DFT (PBE) run on NbSi2 (niobium silicide), (0001) film, ~13 Å thick, outermost Nb replaced by Ta finished: mean distance to the closest neighbouring atom = 2.599 angstrom, z_max − z_min of the atomic positions = 11.20 angstrom, substituent–host NN distance in the slab = 2.549 angstrom
DFT (PBE) run on SiO2 [P2_1, no. 4], (100) surface plane, t_film = 13.1 Å finished: IP = 6.43 eV [expt.: SiO2 (amorphous): ionisation energy 9.4 eV]